Crystal; Symmetry; Case; Method; Remark; Result
MgZnSe2; P-4m2; gadolinium substituting for magnesium (Gd_Mg), chemically ordered alloy; DFT-HSE06; -; "distance between Gd and its nearest neighbor Se in the +1 charge state 2.72 Å; gadolinium displacement from the lattice site in the +1 charge state 0.02 Å"
arsenic selenide (As2Se3); C2/m; gadolinium substituting for arsenic (Gd_As), 4i lattice site, nearest-neighbour shell of 6 Se atoms, mean separation 2.68 Å; r2SCAN+rVV10; this charge state isn't settled; "distance between Gd and its nearest neighbor Se in the -2 charge state 2.79 Å; gadolinium displacement from the lattice site in the -2 charge state 0.20 Å"